Calculated properties

ordered K0.25Na0.25Li0.5BeSb0.25P0.75 (No. 8) / mBEEF (remark: doubtful: it includes the strain energy of another functional's geometry) / KNaLi2Be4P4–KNaLi2Be4Sb4 mixing energy (C2/m endmembers as reference) 33.66 meV atom⁻¹